crystal; system; functional; remark; absolute value of the vacuum-level discontinuity across the film [eV]
a free-standing (010) film of 6 cation layers cut from polar orthorhombic (Pca21) Hf0.5Zr0.5O2; polar axis c, Hf and Zr in alternate planes, with 3 H2O taken up on each face per 27 Å² cell; LDA on r2SCAN+rVV10 geometries; "not checked against measurements; some molecules are loosely bound and turn easily; sensitive to the arrangement of H"; 0.06
a free-standing (100) film of 8 cation layers cut from rock salt (Fm-3m) GaN; 2×2 cell, with 2 HF taken up on each face per 36 Å² cell; LDA on r2SCAN+rVV10 geometries; "not checked against measurements; the film left that phase as it relaxed, and what it became depends on the search; sensitive to the arrangement of H"; 0.01